First-principles data

## Ca8Sn2Ge (space group C2/m, no. 12)
r2SCAN results
elastic modulus c44: 27.6 GPa
elastic modulus c55: 11.0 GPa
elastic modulus c66: 28.0 GPa
elastic modulus c15: -7.3 GPa
elastic modulus c25: 1.4 GPa
elastic modulus c35: -4.3 GPa

## ZnPbP14 (space group Pnma, no. 62)
r2SCAN results
elastic modulus c44: 25.3 GPa
elastic modulus c55: 17.4 GPa
elastic modulus c66: 9.7 GPa

## Ca2Ir2Zn (space group Immm, no. 71)
r2SCAN results
elastic modulus c44: 27.8 GPa
elastic modulus c55: 34.7 GPa
elastic modulus c66: 54.6 GPa

## Al10Si2O19 (space group Cmc21)
r2SCAN results
elastic modulus c44: 74.3 GPa
elastic modulus c55: 104 GPa
elastic modulus c66: 84.5 GPa